Calculated properties

Q: What does DFT (r2SCAN) give for ZrPd₇Au₄ (space group P1̄)?
A: The Zr 4d partial density of states at the Fermi level per eV per Zr atom is 0.46, the Pd 4d partial density of states at the Fermi level per eV per Pd atom is 0.26 and the Au 5d partial density of states at the Fermi level per eV per Au atom is 0.11.

Task: estimate the r²SCAN+rVV10 result for AgBiO₂ (space group P2₁/m).
Answer: intralayer electron effective mass 0.53 m_0, electron DOS mass m_de 0.47 m_0, N_c at 300 K 8.1e+18 per cm³, E_CB2 − E_CB1 1.47 eV, hole effective mass 1.4 m_0 and hole mass m_h along the layers 1.1 m_0